{"compound": "bare (110)-oriented tungsten surface", "system": "surface W atom (bonded to H and 10 W; level with the adsorbate-free surface's top heavy atom; one of 2 alike) beside reacted HBr (split into Br (on W) and H (on W)), coverage 0.88 per nm²", "method": "PBEsol ΔSCF on r²SCAN+rVV10 geometries", "remark": "its lab check passed, but had no case like this; other products may be lower", "W 4f7/2 core-level binding energy (CLBE, Fermi-level reference, aligned to one measured peak) [eV]": 31.21, "XPS chemical shift of W 4f7/2 from the substrate component [eV]": -0.18}